First-principles data

crystal; space group; case; functional; remark; result
wurtzite AlN; P63mc; B on Al's site next to S on N's site, charge 0, spin 1/2, about Cs symmetry, nucleus: Al with 4 N at 1.90 to 1.93 Å, 3.12 Å from the atom with the most spin, mean of 2 alike; PBEsol on HSE06 geometries; "this charge is never the stable one; the sign means little, as η is near 1"; ²⁷Al quadrupolar coupling constant -1.51 MHz
theta-Al₂O₃; -; pair made of Mg at the Al position and Hf at the Al position, charge +1, spin 1/2, on the Al site with 6 O at a mean 1.93 Å and the Al site with 6 O at a mean 1.93 Å, about C1 symmetry, nucleus: Al with 4 O at 1.73 to 1.83 Å, 1.83 Å from the atom with the most spin; PBEsol on HSE06 geometries; HSE06, which gave the structure, may spread the hole too far; "²⁷Al quadrupolar coupling constant 7.92 MHz; local spin population from Voronoi analysis -0.002 electrons"